Simulation summary

DFT-r2SCAN gives the fluorine-iron pair (F_O–Fe_Ga) in monoclinic Ga2O3 (global-minimum configuration found for each charge state) (remark: not checked against measurements) a relaxation volume (charge 0) of 5.1 Å³.

DFT-r2SCAN gives an O atom (bonded to 2 In and 2 Ga; to 1 In and 2 Ga without the defect; 3.05 Å from the defect) at an O vacancy (charge +2; the missing O was bonded to 1 In and 2 Zn; nearest metals Zn at 2.0 Å, Zn at 2.4 Å, In at 2.7 Å, Ga at 3.1 Å and Ga at 3.5 Å) in amorphous In-Ga-Zn-O (In:Ga:Zn = 1:1:2) (remark: such values missed their lab check; a learned potential made the glass) a quadrupole coupling C_Q of ¹⁷O of -3.64 MHz and a field-gradient asymmetry η of 0.56.

B2GP-PLYP-D3(BJ)//ωB97X-D3(BJ) gives the gas-phase dissociative ionization e⁻ + Ge(NH2)(dmamp) → Ge(dmamp)⁺ + NH2 + 2 e⁻ (dmamp: 1-dimethylamino-2-methyl-2-propoxo) (remark: not checked against measurements) a thermochemical threshold energy at 0 K of 8.56 eV.

DFT-HSE06 gives the carbon-copper pair (C_O–Cu_i) in alpha-Al2O3 (space group #167) (global-minimum configuration found for each charge state) (remark: not checked against measurements) a relaxation volume (charge -1, Fermi level at the valence band top) of 18.3 Å³, a relaxation volume (charge -1, Fermi level at the conduction band bottom) of 10.1 Å³, a slope of the formation energy with tensile biaxial strain in the (001) plane (charge -1, Fermi level at the valence band top) of -451 meV/%, a slope of the formation energy with tensile strain under uniaxial stress along [100] (charge -1, Fermi level at the valence band top, minimum over orientations) of -177 meV/% and a slope of the formation energy with tensile strain under uniaxial stress along [100] (charge -1, Fermi level at the valence band top, maximum over orientations) of -146 meV/%.

LDA on r2SCAN+rVV10 geometries gives a free-standing (111) film of 5 cation layers cut from monoclinic (P21/c) Hf0.5Zr0.5O2 (Hf and Zr in alternate planes, with 4 × (O replaced by 2 F) on each face per 49 Å² cell) (remark: not checked against measurements) a magnitude of the difference between its faces' vacuum levels of 0.00 eV.

PBE0-D3(BJ) on r2SCAN+rVV10 geometries predicts that the reaction Sr-O + HCl → Sr-Cl + H-O of one molecule with one Sr-O bond in non-crystalline SrTiO3 (one representative site: d(Sr–O) = 2.5 Å, attacked Sr neighbors 8 O, leaving O neighbors 1 Ti + 3 Sr, ∠Sr–O–X = 94°, 106°, 114° from this bond) (remark: a learned potential made the glass) has a calculated gap of the cell at Γ (before the molecule comes) of 5.65 eV.

DFT-PBEsol predicts that the band of the C-N stretch of N bonded to C and Mo (mixed with the Mo-N stretch of N bonded to C and Mo; the 3rd highest in wavenumber of 3 such; 2 modes per cell) at the reacting site after the step Si-H* + Mo(NtBu)2(NMe2)2 → Si-Mo(NtBu)2(NMe2)* + HNMe2 on H-passivated Si(100)-2×1 surface made up of H–Si–Si–H dimers (1.2 nm² supercell) (remark: the product may have lower forms) has a mean length of the stretching bonds of 1.444 Å.

DFT-PBEsol gives a cluster of 4 palladium atoms on hydroxylated monoclinic HfO2(-111) with 2.3 terminal OH per nm² and 2.3 bridging OH per nm² (lowest-energy structure found, unreacted with the surface) (remark: the same calculation in r2SCAN+rVV10 missed its lab check; may include a change of the surface itself) a binding energy per atom against isolated adatoms (positive if bound) of 0.08 eV, an energy to detach one atom as an isolated adatom of 0.95 eV, an energy per atom relative to the bulk metal of 1.68 eV, a binding energy per atom against free atoms (positive if bound) of 2.76 eV and an energy to split into adsorbed clusters of 2 and 2 atoms of 1.09 eV.

PBE0-D3(BJ)//ωB97X-D3(BJ) gives the bimolecular oxidative-addition reaction between RhCl(PF3)(g) and HF(g) producing RhHClF(PF3)(g) (remark: the same calculation in ωB97M-V missed its lab check on transition metals' reaction enthalpies) a reaction enthalpy at 298 K of -34.2 kJ/mol.

optB88-vdW//rev-vdW-DF2 gives CH3CCHC(CH2)O on the Ni/Si-terminated NiSi(010) surface (b < a < c setting) (remark: the same calculation in rev-vdW-DF2 missed its lab check) a formation energy (against CH4(g), H2O(g) and H2(g)) of 3.44 eV.

r2SCAN on r2SCAN+rVV10 geometries gives an F atom (bonded to Si; the lower in binding energy of 2 such) of intact adsorbed SiF4 on bare β-Si3N4(0001) (coverage 0.67 per nm²) (remark: the surface is metastable, as it has a lower form; partly dissociated, with a bond stretched by over 18%; at best metastable, as a reacted form is lower) a Bader charge of F (ground state) of -0.81 e, a Bader charge of F (with the core hole, counting its charge) of 0.01 e and an adsorbate's gain of Bader electrons with the core hole (which overstates the charge transfer) of 0.22.

harmonic transition-state theory on RPBE//rev-vdW-DF2 predicts that the surface reaction SiH3CH3(a) → SiH2CH3(a) + H(a) on the Si termination of Mo3Si(110) in the presence of 17.7 preadsorbed Si atoms per nm² (1.35 nm² surface supercell) (remark: the search may have missed a lower arrangement of the layer; the reactant is unbound in this method, so this means little) has a log10 of the forward rate constant in s⁻¹ (200 °C) of 4.0, a log10 of the forward rate constant in s⁻¹ (300 °C) of 5.3 and a log10 of the forward rate constant in s⁻¹ (400 °C) of 6.2.

binary-encounter-Bethe (BEB) theory on Hartree-Fock orbitals with an ωB97M-V threshold gives gaseous GaMe(NEt2) (name: (diethylamido)(methyl)gallium) (remark: this method missed its lab check) a peak total electron-impact ionization cross section of 19.0 Å².

r2SCAN+rVV10//rev-vdW-DF2 predicts that the reaction Si3H8* → SiH3SiH2* + SiH3* on Si-terminated C54-TiSi2(111) precovered with 5.9 I per nm² (1.36 nm² cell) (remark: the same calculation in rev-vdW-DF2 missed its lab check on clean surfaces' barriers; the layer rearranges into a higher form than its reference, and a lower one may exist; the surface itself rearranges; the layer has a lower arrangement that the search missed) has a reverse activation barrier from the separately adsorbed products of 1.53 eV.

HSE06 on r2SCAN geometries predicts that H on N's site at the threading edge (a-type) dislocation in GaN (space group P63mc) (Burgers vector 1/3⟨11-20⟩, line along [0001], glide plane (1-100), core structure: 8 ring, one defect per 10.4 Å of line) (remark: not checked against measurements) has a most stable charge state (at the core, Fermi level at mid-gap) of 0.00 e, a most stable charge state (in the bulk, Fermi level at mid-gap) of 2 e, a transition level above the bulk valence band (+2/+1, at the core) of 1.30 eV, a transition level above the bulk valence band (+1/0, at the core) of 1.43 eV, a transition level above the bulk valence band (0/-1, at the core) of 2.50 eV and a transition level above the bulk valence band (-1/-2, at the core) of 2.59 eV.

DFT-r2SCAN predicts that vanadium diffusing by the vacancy mechanism in RuAl (space group #221) (from substitutional V on the Ru sublattice plus an Ru vacancy, the most stable pair having V on an Al site) (remark: not checked against measurements; an upper bound; activation energies built on it missed their lab check) has a migration barrier (in all three dimensions) of 2.16 eV and a top of the highest hop in which the guest moves (above the lowest guest-vacancy pair) of 2.07 eV.

r2SCAN on HSE06 geometries gives mercury incorporated on the magnesium sublattice (Hg_Mg) in rock-salt MgO (charge -1, spin 1/2, about Oh symmetry, nucleus: Mg with 6 O at 2.08 to 2.10 Å, 5.95 Å from the atom with the most spin, mean of 12 alike) (remark: the isotropic part lacks core polarization) an isotropic ²⁵Mg hyperfine coupling a of -0.93 MHz and an axial ²⁵Mg hyperfine coupling b (A∥ = a + 2b) of -0.02 MHz.

BEEF-vdW on rescaled rev-vdW-DF2 geometries predicts that H_Ru in the outermost atomic layer of Ru(10-10) (H off-centre in the vacancy, vacancy formation energy included) (remark: the same calculation in rev-vdW-DF2 missed its lab check on pure metals; metastable, as the impurity lies lower away from the site) has a substitution energy (H taken from gaseous ½ H2, Ru returned to solid Ru) of 0.67 eV and a segregation energy (from the like site 4.6 Å deep, negative if this site is favored) of -1.97 eV.

HSE06 on r2SCAN geometries predicts that a Zn atom (bonded to 4 O; 3.24 Å from the defect) at an O vacancy holding one H (charge +1; as H on metal; the missing O was bonded to 2 In and 2 Zn; nearest metals Zn at 1.9 Å, In at 2.2 Å, In at 2.4 Å, Zn at 2.7 Å and Zn at 3.6 Å) in amorphous In-Zn-O with In:Zn = 1:5 (remark: such values missed their lab check; a learned potential made the glass) has a quadrupole coupling C_Q of ⁶⁷Zn of -19.2 MHz.

ωB97M-V/SMD//B3LYP-D4 with no outer waters predicts that aqueous [SbOF4(OH)]²⁻ (octahedral, singlet) has an intrinsic atomic orbital charge on Sb of 2.47 e, a mean intrinsic atomic orbital charge per F ligand of -0.67 e, an intrinsic atomic orbital charge on the hydroxide ligand of -0.55 e, an intrinsic atomic orbital charge on the oxo ligand of -1.22 e and an intrinsic atomic orbital charge on the most positive H of 0.397 e.

LAK on r2SCAN geometries predicts that an O atom (bonded to 4 In at 2.12 to 2.26 Å) in amorphous In-Ga-Zn-O (In:Ga:Zn = 10:1:1) (pristine structure from quench run 7) (remark: such values missed their lab check; a learned potential made the glass) has a quadrupole coupling C_Q of ¹⁷O of 1.67 MHz.

DFT-HSE06 gives O vacancy with 2 added F atoms near the amorphous ZrO2/amorphous Al2O3 interface (0.1 Å deep in a-Al2O3, measured from interface 1) (remark: one site in one model; a nearby site is lower; a lower state of another sort isn't counted; its depth differs with its charge; not checked against measurements) a binding energy (positive if bound) relative to 2 free F atoms (charge 0 before and after) of 12.21 eV.

r2SCAN on HSE06 geometries predicts that the nitrogen-titanium pair (N_O–Ti_In) in bixbyite In2O3 (charge +3, spin 1/2, on the In site with 6 O at a mean 2.19 Å, about C1 symmetry, nucleus: In with 5 O at 2.11 to 2.18 Å, 2.63 Å from the atom with the most spin) has a quadrupole coupling eQVzz/h of ¹¹⁵In of 273 MHz and a net spin on the atom (in its Voronoi cell) of 0.010 electrons.

HSE06 on r2SCAN+rVV10 geometries predicts that an α-In2Se3-type monolayer of Al2Se2Te (Se-Al-Se-Al-Te from the bottom) (relaxed from a polar start, fourfold metal below and sixfold above) (remark: not checked against measurements) has a calculated band gap of 0.92 eV.

DFT (LDA) gives antipolar orthorhombic (Pbca) Hf0.5Zr0.5O2 doped with 12.5 cat.% Gd, charge-compensated by oxygen vacancies on 3.12% of the O sites (in-plane lattice fixed to the polar phase's (001) plane at +2% biaxial strain, most stable orientation of this phase, one Hf14Zr14Gd4O62 special quasirandom structure) (remark: not checked against measurements) an energy relative to the polar Pca21 film of -16.2 meV per formula unit.

transition-state theory on HSE06-D3(BJ)//r2SCAN+rVV10 with a CCSD(T) cluster correction gives the etch step (*O)3Si(OH) + H2O(g) + H2O(g) → (*O)2Si(OH)2 + *OH + H2O(g) (H2O breaking the Si-O back bond, with a second H2O as the proton's relay) on α-SiO2 (quartz) (10-10) with 7.6 vicinal Si–OH per nm² (1.31 nm² supercell) (remark: r2SCAN+rVV10 missed its lab check on barriers; a lower path may exist; the products lie above the transition state) a log10 of the rate constant of crossing the barrier in s⁻¹ (from the adsorbed state, 25 °C) of -30.3, a log10 of the rate constant of crossing the barrier in s⁻¹ (from the adsorbed state, 250 °C) of -12.0 and a log10 of the rate constant of crossing the barrier in s⁻¹ (from the adsorbed state, 600 °C) of -2.2.

optB88-vdW//rev-vdW-DF2 gives the reaction Al(CH3O)I* → Al(CH3O)* + I* on Al-terminated D023-ZrAl3(110) (remark: this method puts whole depositions too far uphill) a reaction energy (each species adsorbed separately) of 0.38 eV.

DLPNO-CCSD(T)/CBS//B3LYP-D4 plus ωB97M-V/SMD solvation predicts that the aqueous cleavage of the Si-P bond of SiH2(OH)-PH2 (a cluster model of phosphorus-doped silicon) by water (helped by NH3) (explicit solvation by 3 further H2O, 1 mol dm⁻³ etchant, by an associative mechanism) (remark: this method missed its lab check) has a Gibbs energy barrier at 25 °C (largest rise from the reactants or any minimum reached first) of 59.9 kJ/mol and a log10 of the Eyring rate per bond in s⁻¹ (25 °C, 1 mol/L of etchant) of 2.3.

HSE06 on r2SCAN geometries gives an O atom (bonded to 1 Ga and 3 Zn; 3.74 Å from the defect) at interstitial H (charge -1; as a hydroxyl; nearest metals Zn at 2.4 Å, Zn at 2.5 Å, Zn at 2.5 Å, Zn at 2.6 Å and Ga at 2.8 Å) in amorphous Ga-Zn-O with Ga:Zn = 1:5 (remark: such values missed their lab check; a learned potential made the glass; metals trap two of the electrons, and in HSE06 such forms are almost never as stable as charge +1; includes a lasting rearrangement of the glass) a quadrupole coupling C_Q of ¹⁷O of -1.98 MHz.

PBEsol ΔSCF on r2SCAN+rVV10 geometries gives a surface Ge atom (bonded to 3 Ge, and to C of the adsorbate; level with the adsorbate-free surface's top heavy atom) beside the adsorbed product of the step Ge-H* + AlMe2(OiPr) → Ge-Me* + AlHMe(OiPr) on hydrogen-passivated Ge(100)-2×1 surface with a single H on every dimer atom (surface coverage 0.78 nm⁻²) (remark: a 3p hole stands in for the 3d one; the product may have lower forms) a core-level Ge 3d5/2 binding energy (from the vacuum level of the adsorbate-free surface, calibrated to one measured line) of 33.82 eV and a core-level Ge 3d5/2 binding-energy shift (relative to the substrate's own line) of 0.12 eV.

rev-vdW-DF2 gives HCOO adsorbed on PF3-precovered Ir(111) with 2.9 PF3 per nm² (1.03 nm² surface supercell) (remark: this method missed its lab check on clean surfaces) a formation energy (against H2O(g), CH4(g) and H2(g)) of 1.13 eV and a change in adsorption energy from the clean surface (positive if weaker) of 0.02 eV.

RPBE//rev-vdW-DF2 gives the surface reaction SiH3N(CH3)2* → SiH2N(CH3)2* + H* on silicon-terminated tetragonal WSi2(112) precovered with 4.0 N(CH3)2/nm² (1.24 nm² surface supercell) (remark: the reactant is unbound in this method, so this means little) an activation barrier from the adsorbed reactant of 2.18 eV.